Simulation summary

[r2SCAN+rVV10 with HSE06 band edges] As₂Te₃(100) [C2/m]/Si(111) [Fd3̄m] interface, coincidence cell 3: valence offset (film less substrate) = 0.156 eV, conduction offset (film less substrate) = -0.294 eV
[r2SCAN+rVV10 with HSE06 band edges] Si(100) [Fd3̄m]/BaWO₄(001) [I4₁/a] interface: valence offset (film less substrate) = 4.31 eV, conduction offset (film less substrate) = -0.788 eV
[r2SCAN+rVV10] TaN(100) [Fm3̄m] with a Nb(100) [Im3̄m] overlayer: work of separation = 3.01 J/m², shortest distance across = 2.22 Å, contact potential = 0.509 eV
[r2SCAN+rVV10 with HSE06 band edges] K₂PtS₂(011) [Immm]/Si(110) [Fd3̄m] interface: valence offset (film less substrate) = 0.00142 eV, conduction offset (film less substrate) = 1.29 eV